Task: estimate the AM05 result for Sc3Ru2Fe (P4/mmm) (remark: doubtful: it includes the strain energy of another functional's geometry).
Answer: formation energy -0.31 eV/atom